Simulation summary

When Os2V (I4/mmm, #139) is calculated with GGA-PBE, the density ρ is 16.76 g/cm^3, the E_hull (compound itself excluded from the hull) is 145 meV/atom, the cohesion energy is 7.43 eV atom⁻¹ and the electronic DOS g(EF) is 1.01 per eV per atom.